DFT results

- TaSr2SbO6 in Pc, no. 7, non-spin-polarized: r2SCAN ΔHf -2.7 eV atom⁻¹